{"compound": "MoSTe", "space_group": "Cm", "system": "uniaxial strain ε = -3% along [010]", "method": "rVV10", "lowest optical phonon at the zone centre (negative if imaginary) [cm⁻¹]": 75.50}
{"compound": "BaAg₂", "space_group": "P6/mmm", "method": "LDA", "lowest optical phonon at the zone centre (negative if imaginary) [cm⁻¹]": 70.77}
{"compound": "K₂NaInF₆", "space_group": "I4/m", "system": "in the Rb₂NaInF₆ lattice", "method": "revPBE0", "lowest optical phonon at the zone centre (negative if imaginary) [cm⁻¹]": -40.48}
{"compound": "Zr₂MoC₂N", "space_group": "P3̄m1", "method": "PBEsol", "lowest optical phonon at the zone centre (negative if imaginary) [cm⁻¹]": 145.1}